{"formula": "perovskite CsCaCl3", "case": "on the r2SCAN+rVV10 structure", "xc": "LC-ωPBE", "computed band gap [eV]": 12.22}
{"formula": "rock-salt SrSe", "sg": "Fm-3m, No. 225", "xc": "r²SCAN", "cohesive energy [eV per atom]": 4.54, "expt.": "cohesive energy 191 kcal/mol (298 K)"}
{"formula": "Rb3Ta2AsS11", "sg": "Cc, No. 9", "case": "on the r2SCAN+rVV10 structure", "xc": "HSE06", "computed least direct gap [eV]": 2.85, "expt.": "optical gap 2.21 eV (powder, electronic absorption spectroscopy)"}
{"formula": "farringtonite Mg3(PO4)2", "sg": "P21/c, No. 14", "xc": "HSE06", "computed band gap [eV]": 7.08}